Calculated properties

Ga4Al4Sb7As (R3m) by PET-MAD-S 1.6 (machine-learned potential) => transverse acoustic velocity vT in polycrystalline form 2.442 km s⁻¹, elastic-constant Debye temperature TD 265.2 K
Sn3CGe2 (P3m1) by DFT-r2SCAN (remark: doubtful) => near-Fermi-level density of states (DOS, window half-width ≈ 0.2 eV) 0.096 states/eV per atom
CoFe, thin film exposing the (010) face, about 12 Å thick ({110} on the underlying cubic axes), with Mn for the outermost Fe by DFT-PBEsol => average distance from each atom to its closest neighbor 2.385 Å, separation of the outermost nuclei along the surface normal 10.26 Å, nearest-neighbor distance between a substituted site and the rest of the film 2.426 Å
HfSeTe (P3m1) by PBE+D3(BJ) => near-Fermi-level density of states (DOS, window half-width ≈ 0.2 eV) 0.227 states/eV per atom
CGeSi2 (P3m1, no. 156), (11-20)-oriented surface, 6.8 Å film by DFT-PBEsol => IP 4.48 eV
delafossite CuInO2, N replacing O (N_O), 1 in 14 by PBE+D3(BJ) (remark: doubtful: it includes the strain energy of another functional's geometry) => energy of substitution 3.75 eV
CdMg2O4Zn (Pm, no. 6) by DFT-PBEsol => cell volume per atom 12.9 Å³/atom
ordered Sn0.5Ge0.3Si0.2 (Cm, no. 8) by SCAN => near-Fermi-level density of states (DOS, window half-width ≈ 0.4 eV) 0.099 states/eV per atom
OTl2 (R-3m, no. 166), 2D form, 2 layers by rev-vdW-DF2 => IP 4.94 eV
Al2GaN3 (Cmc2_1, no. 36) by DFT-r2SCAN => formation enthalpy -1.30 eV atom⁻¹
MoRe2Ti (Fm-3m, no. 225), (110)-oriented surface, 6.6 Å film by r2SCAN+SOC (remark: doubtful: it includes the strain energy of another functional's geometry) => surface energy 3.31 J m⁻²
TiMo4 (Fmmm), (010) surface, 4.5 Å film by PET-OMAD-S (machine-learned potential) => surface energy 2.64 J m⁻²
calcite CCaO3, F replacing O (F_O), 1 in 24 by DFT-r2SCAN => cell length a 4.998 Å, unit cell dimension c 17.03 Å, average nearest-neighbor distance at the doped site 1.528 Å, relative variation of the volume per atom 0.323 %
CoPtNi (I4mm), (110) surface, 9.3 Å film by DFT-r2SCAN => magnetic moment per atom 1.03 μB/atom
As2CuNiSr (I-4m2, no. 119), Ge replacing As (Ge_As), 1 in 10 by PET-MAD-S 1.6 (machine-learned potential) => energy of substitution 0.45 eV
Cd2MgSeTe2 (P3m1, no. 156), (11-20)-oriented surface, 4.5 Å film by DFT-r2SCAN => average distance from each atom to its closest neighbor 2.645 Å, film thickness t from the outermost nuclear positions 3.008 Å, shortest nearest-neighbor distance 2.491 Å
ordered AlP0.5As0.5 (R3m, no. 160) by DFT-HSE06 => calculated minimum direct band gap 3.016 eV
alpha-CdO4S (Pmn2_1, no. 31), (100)-oriented surface, 9.8 Å film by DFT-PBEsol => IP 7.65 eV
YAgTe2 (P-421m), (100) surface, 10.4 Å film by DFT-PBEsol => surface energy 0.53 J m⁻²
N3Nb2Ti (Cmcm, no. 63), (010)-oriented surface, 15.3 Å film by vdW-DF-C09 => near-Fermi-level density of states (DOS, window half-width ≈ 0.2 eV) 0.418 states/eV per atom
Be4NiSi (F-43m, no. 216) by DFT-PBE (remark: doubtful) => near-Fermi-level density of states (DOS, window half-width ≈ 0.4 eV) 0.240 states/eV per atom
Mo4S3Se2Te3 (Pm, no. 6) by DFT (LDA) (remark: doubtful: it includes the strain energy of another functional's geometry) => formation enthalpy -0.67 eV atom⁻¹
O2Ti-B by rev-vdW-DF2 (remark: doubtful: it includes the strain energy of another functional's geometry) => formation enthalpy -3.27 eV atom⁻¹ [measured: O2Ti (phase not stated): formation enthalpy = -944.7 kJ/mol (298 K)]
Cu, (111)-oriented surface, 6.3 Å film by DFT-PBE => surface energy 1.38 J m⁻² [measured: Cu (Fm-3m): mean surface energy = 1.65 J/m² (solid-vapor)]